According to PET-OMat-S (machine-learned potential), W₈Cr (I4/mmm, no. 139) has a K_0 of 285 GPa.

At the GGA-PBEsol level, InAlSe₂ (Pmn2₁, no. 31) shows a K_0 of 33 GPa.

At the GGA-PBEsol level, Na₂LiLu₃Rh₃Sb₃ (Imm2, no. 44) shows a K_0 of 101 GPa.

According to PET-OMat-S (machine-learned potential), Nb₄Si₄Bi₃Sb (I4mm, no. 107) has a K_0 of 113 GPa.

According to PET-OMAD-S (machine-learned potential), InBiS2 (P21/m) has a K_0 of 43 GPa.

According to r²SCAN, CsRb2TaS2Se2 (Fmm2) has a K_0 of 16 GPa.

According to SevenNet-l3i5 (machine-learned potential), SrPbTa2O7 (C2) has a K_0 of 82 GPa.

According to r²SCAN, La₂YGa₆ (R3̄m, no. 166) has a K_0 of 76 GPa.

At the GGA-PBEsol level, Sc4AsTeSe3 (Cm) shows a K_0 of 64 GPa.

According to GGA-PBEsol, FePd₂Ni₅ (I4/mmm, no. 139) has a K_0 of 217 GPa.

According to GGA-PBEsol, Mg₂CdHgSe₄ (Cm, no. 8) has a K_0 of 49 GPa.

At the EAM (force field) level, Ti₃MoCo₂ (P4/mmm, no. 123) shows a K_0 of 138 GPa.